TiPdGe (P6₃mc); HSE06 hybrid DFT; theoretical energy band gap 0.00 eV
NaIrCdH₆ (F4̄3m); HSE06 hybrid DFT; theoretical energy band gap 4.61 eV
In3GaP4 (P-43m); r2SCAN meta-GGA; avg. Bader vol. (In) 21.3 Å^3; avg. Bader vol. (Ga) 15.5 Å^3; avg. Bader vol. (P) 28.8 Å^3
Y3Mg3Pt2Ag (P-62m); r2SCAN meta-GGA (remark: metallic, and in good metals electrons carry most of the heat); Pugh ratio (K/G) 3.27; speed of sound (longitudinal) 4.01 km/s; sound velocity v_T (shear mode) 1.87 km/s; Debye-averaged speed of sound 2.10 km/s; Debye temperature θ_D 224 K; minimum phonon thermal conductivity 0.55 W/mK